Task: estimate the HSE06 result for the (101) surface of Ti4Pt5Zn (P4/mmm) (11.1 Å film).
Answer: electron work function 4.13 eV

Task: estimate the HSE06 result for the neutral chromium vacancy (V_{Cr}) (site 3 of 3) in tetragonal Nb4WCr3N4 (P4mm) (48-site supercell, all Δμ = 0 relative to the elemental phases) (remark: doubtful: it includes the strain energy of another functional's geometry).
Answer: energy of formation 2.32 eV